Crystal	Case	Method	Remark	Result
diamond (carbon)	substitutional fluorine ($\mathrm{F_{C}}$), charge +2, spin 1/2, about C3v symmetry, nucleus: C with 4 C at 1.53 to 1.55 Å, 2.53 Å from the atom with the most spin, mean of 3 alike, the lower in isotropic coupling's size of 2 such	HSE	-	A(¹³C) principal value (smallest in magnitude) 8.84 MHz; ¹³C hyperfine principal value A$_{2}$ (intermediate in magnitude) 9.56 MHz; ¹³C hyperfine tensor eigenvalue with the largest absolute value 11.7 MHz; core spin-polarisation contribution to the ¹³C Fermi contact term -0.16 MHz
elementary step CHCHCHCHC* + * → CCHCHCHC* + H* on Ru(10-15)	-	harmonic transition-state theory on r2SCAN+rVV10//rev-vdW-DF2	the same calculation in rev-vdW-DF2 missed its lab check on barriers	log10 k$_{b}$ (s⁻¹ per site, unit coverages) at 300 °C 5.7
bare copper(111)	reaction AlMe2(OiPr) → AlMe(OiPr)* + Me* (AlMe2(OiPr) = isopropoxodimethylaluminium) at a full inhibitor layer of acetylacetone (enol) (bound by Hacac → C5H7O2* + ½ H2; 2.7 per nm²), less one molecule per cell,, supercell area of 1.48 nm²	optB88-vdW//r2SCAN+rVV10	not checked against measurements; the inhibitors move aside, over an unknown barrier	reaction energy to the adsorbed products, relative to the separated reactants -1.00 eV
gas-phase reaction Al(C2H5)2(EtCp) → Al(C2H5)2(CH3) + cyclo[C(CH2)CHCHCHCH]	-	transition-state theory on ωB97M-V//PBE0-D3(BJ) with Lindemann falloff	this method missed its lab check on main-group rates; a bond opens before this saddle, over an unknown barrier	log10 of the upper-bound rate coefficient in s⁻¹ (300 °C, 100 Pa N$_{2}$ buffer gas) -5.6
reaction Ni(Cp)* → Ni(cyclo[CCHCHCHCH])* + H* on Ni/Si-terminated NiSi(111)	-	RPBE//rev-vdW-DF2	a much lower path may exist	intrinsic activation energy of the surface step, from the adsorbed reactant 1.89 eV
gas-phase protolysis Ni(tmeda)Cl2 + HCOOH → Ni(tmeda)(HCOO)Cl + HCl	tmeda: tetramethylethylenediamine	ωB97X-D3(BJ) (ωB97X-V for some structures)	-	change in entropy from reactants to products at 298 K and 1 bar -26.7 J/(mol K); zero-point energy correction to the reaction enthalpy -14.2 kJ/mol
dissociative attachment process e + RuOF$_{3}$ → F + RuOF$_{2}$⁻ in the gas phase	-	CCSD(T)//ωB97X-D3(BJ)	not checked against measurements; some of this molecule's thresholds have a large triples correction	reaction threshold energy from thermochemistry at 0 K 0.36 eV
Y+Ta co-substituted HfO$_{2}$ with the tetragonal P42/nmc structure (cation-site fractions: 3.12% Y, 3.12% Ta)	no applied stress, one SQS realization with cell contents Hf$_{30}$YTaO$_{64}$	HSE	not checked against measurements; the tetragonal cell is distorted, and is tetragonal only on average	computed VBM–CBM gap (counting any defect levels) 5.71 eV